Co3Ga8Pd2 (Cmmm) by r2SCAN meta-GGA → plasma energy 3.97 eV, Fermi-surface rms average of vF 5.74 ×10⁵ m/s, bulk resistivity × electron mean free path 19.2 ×10⁻¹⁶ Ω m², minimum plasma energy ħω_p 2.97 eV, ωp,max 5.39 eV, resistivity–mean free path product along the best axis 11.0 ×10⁻¹⁶ Ω m²
NiO6Sr2Zr (Fm-3m) by r²SCAN+U → calculated minimum direct energy gap 1.09 eV
Sc10RuZn3 (P63/mmc) by r2SCAN meta-GGA → magnetization 0.064 T, spin polarisation at the Fermi level -21 %
K3MoO9Ta2 (C2/m) by r²SCAN+U → net spin moment 0.00 μB per atom
Li4MnO6Ti (C2) by r²SCAN+U → shortest Mn–O bond length 1.90 Å, shortest Ti–O bond length 1.95 Å, shortest Li–O bond length 2.01 Å
Ba5PdSe4 (I4/mmm) by r²SCAN+rVV10 → Ba 5p electron count per atom (filled states) 6.0, mean energy of the filled barium 5p states measured from the valence band edge -13.13 eV, Pd 4d electron count per atom (filled states) 9.8, mean energy of the filled palladium 4d states measured from the valence band edge -1.68 eV, Se 4p electron count per atom (filled states) 5.5, mean energy of the filled selenium 4p states measured from the valence band edge -2.07 eV
CrLi4O6Sc (C2) by r²SCAN+U → effective density of states for holes at T = 300 K 8.3e+20 per cm³, valence-band separation Ev1 − Ev2 within the VBM spin channel 0.42 eV, absolute VBM↑–VBM↓ separation 0.46 eV
Te3Ti2 (R-3) by r²SCAN+rVV10 → compression modulus 52 GPa
Au2CuLa8 (C2/m) by r2SCAN meta-GGA → electric field gradient Vzz at Cu 1.70 ×10²¹ V/m², EFG asymmetry parameter η at the Cu site 0.30, Cu quadrupolar coupling magnitude 9.06 MHz, frequency of the uppermost Cu NQR line 4.60 MHz
I6Pd2Pt (C2/m) by r²SCAN+rVV10 → average QTAIM atomic volume of Pd 19.9 Å^3, average QTAIM atomic volume of Pt 25.0 Å^3, average QTAIM atomic volume of I 37.4 Å^3
As2Ba5OS (Cmc2_1) by HSE06 hybrid DFT → calculated bandgap energy 1.15 eV
C16H28Cl2N4PdS2 (P-1) by r²SCAN+rVV10 → formation enthalpy -0.14 eV/atom
GaTe (C2/m) by r²SCAN+rVV10 → electric field gradient Vzz at Ga -8.00 ×10²¹ V/m², EFG asymmetry parameter η at the Ga site 0.10, Ga quadrupolar coupling magnitude 33.1 MHz, frequency of the uppermost Ga NQR line 16.6 MHz, electric field gradient Vzz at Te -8.61 ×10²¹ V/m², EFG asymmetry parameter η at the Te site 0.86
HfInPd (P-62c) by r2SCAN meta-GGA → volume-specific absorption cross-section σ_abs/V of a small sphere in H₂O (400–700 nm) 13 μm²/μm³, volume-specific absorption cross-section σ_abs/V of a small sphere in H₂O (700–1350 nm) 3.5 μm²/μm³
RbAg2ZrBr8 (P-1) by r²SCAN+rVV10 → net spin moment 0.00 μB per atom
S4Sc6Sn (Cmcm) by r2SCAN meta-GGA → stiffness coefficient c44 39.8 GPa, stiffness coefficient c55 49.4 GPa, stiffness coefficient c66 77.3 GPa